Computed values

Crystal, Symmetry, System, Functional, Result
Sc5SiS5, C2/m, -, MACE-MPA-0 (machine-learned potential), formation energy -1.69 eV/atom
SrAg2Te2, P-3m1, "neutral Sr interstitial, 45-atom cell", HSE06, calculated widest gap near the Fermi level 1.326 eV
YAuBi2, P4/mmm, "neutral yttrium vacancy defect (VY), 32 atoms per supercell, pure elements as reference", PBEsol, formation energy 2.00 eV
Ti2W3, -, "thin (0001)-oriented layer, ~9 Å thick ({111} of the parent cubic lattice), outermost Ti replaced by Ge", PBEsol, work function 5.00 eV